Simulation summary

HfZrNbTe6 in P3m1, +1.6% biaxial strain in the (0001) plane, other dimensions held by r²SCAN+SOC → DOS near E_F (about ±0.2 eV) 0.422 states/eV per atom
Ru₂LaBaGe₂ in #99 by r²SCAN → ρ_ab (phonon-limited, 300 K) 87.56 μΩ·cm, c-axis resistivity due to electron-phonon scattering at 300 K 75.94 μΩ·cm, electron-phonon coupling constant λ 0.347, mean free path l_e of conduction electrons at 300 K 3.476 nm
Z-phase CrTaN in #129, -0.5% isotropic strain within the (100) plane by r²SCAN+SOC → mean atomic volume 10.9 Å^3/atom
Zn₂Mg₃S₂SeTe₂ in #8 by DD-RSH-CAM+SOC → calculated band-gap energy 2.77 eV
Au₃Rb₂KCs₃I₃ in #8 by GGA-PBEsol → Debye temperature Θ_D from the average sound velocity 93.07 K
W₃Mo₃Nb₂Ta₄ in #139 by HSEsol → mean atomic volume 16.3 Å^3/atom
MoCrLa₂O₈ in #5 by AM05 → maximum spin magnetic moment on a single atom 1.609 Bohr magnetons
Ba₂AgBr₅ in #15 by PET-OMat-S (machine-learned potential) → mean atomic volume 34.4 Å^3/atom